DFT results

Fe₁₁Ge₅ (P4/mmm, tetragonal) by DFT-r2SCAN => log moment slope with log volume 0.59, hydrostatic bulk modulus 152 GPa
Pt₆RhMo₂ (C2/m, monoclinic) by DFT-r2SCAN => states at Fermi level with spin-orbit coupling 0.73 per eV per atom
Sr₂LiNaH₆ (Fm3̄m, cubic) by DFT-r2SCAN => mean electron mass 0.43 m_e
Rh₅VSc₂B₂ (P4/mbm, tetragonal) by DFT-r2SCAN => states at the Fermi level per eV per atom of its element (Sc 3d) 0.091, states at the Fermi level per eV per atom of its element (V 3d) 0.35, states at the Fermi level per eV per atom of its element (Rh 4d) 0.28, states at the Fermi level per eV per atom of its element (B 2p) 0.079
FeTiSi₂ (Pbam, orthorhombic) by DFT-r2SCAN => resistivity times mean free path along worst axis 64.1 ×10⁻¹⁶ Ω m²
La₃SiN (P4/mbm, tetragonal) by r²SCAN+rVV10 => states at the Fermi level per eV per atom of its element (La 5d) 0.84, states at the Fermi level per eV per atom of its element (La 4f) 0.081, states at the Fermi level per eV per atom of its element (Si 3p) 0.17, states at the Fermi level per eV per atom of its element (N 2p) 0.038
SnBi₂Te₄ (Cmcm, orthorhombic) by r²SCAN+rVV10 => mean Bader charge (Bi) 0.80 e, mean Bader charge (Sn) 0.74 e, mean Bader charge (Te) -0.59 e
Sn₃AlNi₄La₂ (P4̄m2, tetragonal) by DFT-r2SCAN => states at the Fermi level per eV per atom of its element (La 5d) 0.86, states at the Fermi level per eV per atom of its element (La 4f) 0.081, states at the Fermi level per eV per atom of its element (Ni 3d) 0.67, states at the Fermi level per eV per atom of its element (Al 3p) 0.52, states at the Fermi level per eV per atom of its element (Sn 5s) 0.032, states at the Fermi level per eV per atom of its element (Sn 5p) 0.46
C₁₅H₂₄CrN₃ (R3, rhombohedral) by r²SCAN+rVV10 => net moment 0.07 μB/atom
RbK2CaI5 (Immm) by DFT-HSE06 => calculated band gap 4.26 eV
AlZnIrZr (F4̄3m, cubic) by DFT-r2SCAN => volume 15.9 Å³/atom
In₃PtPu₃Ge₂ (P6̄2m, hexagonal) by DFT-r2SCAN => plasma frequency 1.39 eV, rms Fermi velocity 1.39 ×10⁵ m/s, resistivity times mean free path 49.7 ×10⁻¹⁶ Ω m², lowest plasma frequency 0.95 eV, highest plasma frequency 1.57 eV, resistivity times mean free path along best axis 40.4 ×10⁻¹⁶ Ω m²
CaLi₂SiS₄ (I4̄2m, tetragonal) by DFT-r2SCAN => elastic constant (C11) 92.7 GPa, elastic constant (C12) 19.6 GPa, elastic constant (C13) 38.3 GPa, elastic constant (C33) 57.4 GPa, elastic constant (C44) 30.0 GPa, elastic constant (C66) 24.6 GPa
Cm2Sn2O7 (Fd-3m) by DFT-HSE06 => calculated least direct gap 3.74 eV, calculated band gap with spin-orbit coupling 3.17 eV
Sn2TeS (Pmc21) by r²SCAN+rVV10 => gap slope with pressure -136 meV/GPa, calculated gap slope with log volume 3.79 eV, calculated least direct gap slope with log volume 1.89 eV, hydrostatic bulk modulus 27.8 GPa
Pt₅RuSc₆ (Cmmm, orthorhombic) by DFT-r2SCAN => volume 17.4 Å³/atom
Re₂Sb₄O₁₃ (P1̄, triclinic) by DFT-HSE06 => calculated least direct gap 3.76 eV, calculated band gap with spin-orbit coupling 3.67 eV, calculated least direct gap with spin-orbit coupling 3.74 eV
ZnMn₄Mo (F4̄3m, cubic) by DFT-r2SCAN => largest spin moment within a sphere 2.31 μB, best other order less best altermagnet -28 meV per magnetic atom
CuNi₃ (P6₃/mmc, hexagonal) by DFT-r2SCAN => elastic constant (C11) 337 GPa, elastic constant (C12) 168 GPa, elastic constant (C13) 114 GPa, elastic constant (C33) 377 GPa, elastic constant (C44) 62.9 GPa
TbNi2Sb2 (P4/nmm) by DFT-r2SCAN => volume 19.2 Å³/atom
ZrCd3 (Pm-3m) by DFT-r2SCAN => reflectance (450 nm) 37 %, reflectance (550 nm) 41 %, reflectance (633 nm) 42 %, reflectance (650 nm) 42 %
Sn₃RhNi₂Sc₃ (P6̄2m, hexagonal), 119Sn Mössbauer spectrum by DFT-r2SCAN => isomer shift against CaSnO3 or SnO2 (Sn) 1.60 mm/s, quadrupole splitting (Sn) -0.84 mm/s, field gradient Vzz (Sn) 9.92 ×10²¹ V/m², field gradient's asymmetry (Sn) 0.40
LiSrBS3 (Pnma) by DFT-r2SCAN => field gradient Vzz (Li) 0.175 ×10²¹ V/m², field gradient's asymmetry (Li) 0.67, quadrupole coupling size (Li) 0.170 MHz, highest NQR line (Li) 0.091 MHz, field gradient Vzz (Sr) -1.24 ×10²¹ V/m², field gradient's asymmetry (Sr) 0.28
Co₂CsAsBr₈ (R3̄, rhombohedral) by r²SCAN+U+rVV10 => mean Bader basin volume (Cs) 38.6 Å³, mean Bader basin volume (Co) 14.0 Å³, mean Bader basin volume (As) 16.0 Å³, mean Bader basin volume (Br) 35.2 Å³
V₃GaZn₂O₈ (R3̄, rhombohedral) by r²SCAN+U shifted to the HSE06 gap => refractive index at long wavelengths 2.08, electronic permittivity 4.31, refractive index at 589 nm 2.16, birefringence at long wavelengths 0.097, birefringence at 589 nm 0.164, Abbe number 12
Ni₂SrSi (Pmmn, orthorhombic) by DFT-r2SCAN => mean Bader basin volume (Sr) 20.2 Å³, mean Bader basin volume (Ni) 17.1 Å³, mean Bader basin volume (Si) 19.0 Å³
Hg₂BiK₃O₆ (C2/m, monoclinic) by r²SCAN shifted to the HSE06 gap => calculated onset above band gap 0.35 eV, onset of direct absorption at 10 per μm 3.88 eV, direct absorption at 589 nm 0.00 per μm, efficiency of an ideal solar cell 0.5 μm thick by direct absorption 6.6 %
Cu₂NbZr₃ (P4/mmm, tetragonal) by DFT-r2SCAN (remark: elastically unstable) => elastic constant (C11) 131 GPa, elastic constant (C12) 142 GPa, elastic constant (C13) 103 GPa, elastic constant (C33) 140 GPa, elastic constant (C44) 49.7 GPa, elastic constant (C66) 37.4 GPa
Ti4Ni2Ga5 (P2/m) by DFT-r2SCAN => nearest neighbours (Ni–Ni) 2.46 Å, nearest neighbours (Ni–Ga) 2.49 Å, nearest neighbours (Ti–Ni) 2.52 Å, nearest neighbours (Ga–Ga) 2.60 Å
NaTlMoBr6 (P-31c) by r²SCAN+U+rVV10 => net moment 0.00 μB/atom
Pt₆Ba₂GeB (R3̄m, rhombohedral) by DFT-r2SCAN => electrons per atom (filled shells, Ge 4p) 3.0, band centre from the Fermi level (filled shells, Ge 4p) -3.96 eV, electrons per atom (filled shells, B 2p) 2.8, band centre from the Fermi level (filled shells, B 2p) -4.58 eV
AlGa₂Ti₉ (P4/mmm, tetragonal) by DFT-r2SCAN => largest spin moment within a sphere 0.49 μB, best other order less best altermagnet -2.6 meV per magnetic atom